DFT results

| Formula | Symmetry | Theory | Mean distance from the Mn site to its 14 nearest neighbours [Å] |
|---|---|---|---|
| intermetallic Mn<sub>6</sub>Ga<sub>2</sub>Al | C2/m | DFT-r2SCAN | 2.864 |